First-principles data

When the etch step (*O)3SiF + HF(g) + MeOH(g) → (*O)2SiF2 + *OH + CH3OH(g) (HF breaking the Si-O back bond, with MeOH as the proton's relay) on amorphous SiO2 with 4.1 OH per nm² (at the Si that starts bonded to F at 1.58, O at 1.60, O at 1.61 and O at 1.63 Å, whose 1.63 Å bond breaks, 1.45 nm² cell) is calculated with transition-state theory on rev-vdW-DF2//r²SCAN+rVV10 (remark: r2SCAN+rVV10 missed its lab check on barriers; one patch of a glass that a learned potential made; one site of one small amorphous model; the reference surface relaxed to a lower form; the surface is metastable, as it has a lower form), the log₁₀ of the surface reaction rate constant k (s⁻¹) from the adsorbed state at 25 °C is 0.7, the log₁₀ of the surface reaction rate constant k (s⁻¹) from the adsorbed state at 250 °C is 5.4 and the log₁₀ of the surface reaction rate constant k (s⁻¹) from the adsorbed state at 600 °C is 8.0.